Within GGA-PBEsol, a neutral missing aluminum atom (site 6 of 6) in Al6BP7 (space group R3m) (56-site supercell) (remark: doubtful: the moment doesn't fit the electron count, so bands are partly filled on this k-mesh) is found to have a total spin magnetic moment of the cell of 0.777 μB and a maximum local spin moment of 0.133 μB.
Within r²SCAN, Zn2AuLaSi(100) surface (space group Imm2) (12.7-Å-thick slab) is found to have an electron work function of 3.8 eV.
Within optPBE-vdW, a substitutional germanium impurity at the silicon site (next to 2 Ag and 1 Si) in Ag2Y3Si4 (space group C2/m) (on 1 of 12 sublattice sites) is found to have a density of states N(E) averaged over approximately E_F ± 0.4 eV of 0.378 states/eV per atom.
Within DD-r2SCANH, Sb substituting for Se (next to 3 Mo) in WMoS2Se2 (space group P3m1) (1 in 8) (remark: doubtful) is found to have a total spin magnetic moment of the cell of 0.500 μB and a maximum local spin moment of 0.096 μB.
P substituting for As (site 2 of 3) in La2RuNi3As4 (space group C222) (1 in 12) was studied in GGA-PBEsol, where its density of states N(E) averaged over approximately E_F ± 0.4 eV equals 0.553 states/eV per atom.
Within HISS, ZrZn2Ge2 (space group Cmcm) is found to have a density of states N(E) averaged over approximately E_F ± 0.2 eV of 0.238 states/eV per atom.
Within HSEsol, La2Pt3AgSi4 (space group P-4m2) is found to have a density of states N(E) averaged over approximately E_F ± 0.4 eV of 0.338 states/eV per atom.
The (001) surface of Mo2IrNiGe2 (space group P-4m2) (12.6 Å film) was studied in HSEsol, where its net magnetic moment μ equals 0.3 Bohr magnetons per atom.
Within HSE, the (100) surface of TaNbWMo3 (space group P21/m) (13.5 Å film) is found to have a calculated E_g of 0.0 eV.
Within r²SCAN, Zn substituting for Cu in Cu2GeS3 (space group Imm2) (1 in 10) is found to have a density of states N(E) averaged over approximately E_F ± 0.4 eV of 0.121 states/eV per atom.
Within MACE-MPA-0 (machine-learned potential), a neutral Ag interstitial in Rb2PdAgF6 (space group I4/mmm) (30-atom cell, from the pure elements) is found to have a formation energy of 1.9 eV.
ordered Zr2.5Ti0.5Si2 (space group P4/m) was studied in PET-OMAD-S (machine-learned potential), where its compression modulus equals 121 GPa.
A substitutional gallium impurity at the platinum site in Cr3Si-type PtMo3 (on 1 of 8 sublattice sites) was studied in HSE, where its density of states N(E) averaged over approximately E_F ± 0.4 eV equals 0.738 states/eV per atom.
Within r²SCAN, a substitutional rhenium impurity at the silicon site in 3C-silicon carbide (on 1 of 27 sublattice sites) (remark: doubtful: the moment doesn't fit the electron count, so bands are partly filled on this k-mesh) is found to have a total spin magnetic moment of the cell of 2.333 μB and a maximum local spin moment of 1.003 μB.
Within vdW-DF2, AuLa4Br5(010) surface (space group C2/m) (8.1-Å-thick slab) is found to have a calculated E_g of 0.0 eV.
Within MACE-MPA-0 (machine-learned potential), a neutral missing carbon atom in SnY2C (space group R-3m) (28-site supercell, all Δμ = 0 relative to the elemental phases) is found to have a formation energy of 1.0 eV.
AlGa4Pd (space group I4/mcm) was studied in SCAN+rVV10, where its density of states N(E) averaged over approximately E_F ± 0.4 eV equals 0.216 states/eV per atom.
Within LDA, ZnRhIrSi(110) surface (space group F-43m) (6.3-Å-thick slab) is found to have an electron work function of 5.0 eV.
Sn2GaPd9 (space group P4/mmm) was studied in optPBE-vdW (remark: doubtful: it includes the strain energy of another functional's geometry), where its E_form equals -0.4 eV atom⁻¹.
Within LDA, a neutral Cu interstitial in AgIn5S4Se4 (space group P-42m) (28-atom cell, from the pure elements) (remark: doubtful: it includes the strain energy of another functional's geometry) is found to have a formation energy of 0.4 eV.
Within r²SCAN, a neutral missing phosphorus atom (site 2 of 3) in AlGa5P3Sb3 (space group Pmm2) (24-site supercell) (remark: doubtful) is found to have a total spin magnetic moment of the cell of 0.500 μB and a maximum local spin moment of 0.057 μB.
Within GGA-PBEsol, Ru2Mo (space group P3m1) is found to have a unit-cell edge length a of 2.728 Å and a cell length c of 26.05 Å.
InNaAs (space group P-1) was studied in GGA-PBEsol, where its mean atomic volume equals 27 A^3/atom.
Within GGA-PBEsol, La3Ba(110) surface (space group P4/mmm) (7.9-Å-thick slab) is found to have a calculated E_g of 0.0 eV.
Ir6MnTi5(001) surface (space group P2/m) (19.8-Å-thick slab) was studied in r²SCAN (remark: not the ground state), where its density of states N(E) averaged over approximately E_F ± 0.2 eV equals 0.543 states/eV per atom, its spin polarisation near the Fermi level equals -14.01 % and its maximum local spin moment equals 3.990 μB.
A substitutional zirconium impurity at the niobium site in niobium monosulfide (space group P3m1) (on 1 of 18 sublattice sites) was studied in PET-MAD-S 1.6 (machine-learned potential), where its ΔE_sub equals -1.6 eV.
Rh2Ta(001) surface (space group Cmcm) (9.7-Å-thick slab) was studied in HISS, where its electron work function equals 4.6 eV.
Al2Ca4N (space group I41/amd) was studied in r2SCAN+D3(BJ)-ATM, where its density of states N(E) averaged over approximately E_F ± 0.4 eV equals 0.339 states/eV per atom.
A (100)-cut slab of Al2Ba3GeSi (about 11 Å thick, orientation given in the ordered crystal's axes, with cadmium in place of the outermost aluminum) was studied in vdW-DF2, where its electron work function equals 2.5 eV.
Within r²SCAN, a neutral native zinc interstitial in Zn4SrSi3 (space group P4/mmm) (32-site supercell) is found to have a density of states N(E) averaged over approximately E_F ± 0.4 eV of 0.195 states/eV per atom.
Within r²SCAN, CuZr4Mg (space group P4/mmm) is found to have a density of states N(E) averaged over approximately E_F ± 0.4 eV of 0.780 states/eV per atom.
ordered SnS0.2Se0.8(100) surface (space group C2/m) (12.1-Å-thick slab) was studied in r²SCAN (remark: doubtful: the cells may differ in a second way, such as a distortion that only some of them made, so their differences needn't come from the stated change), where its ionization potential equals 4.9 eV.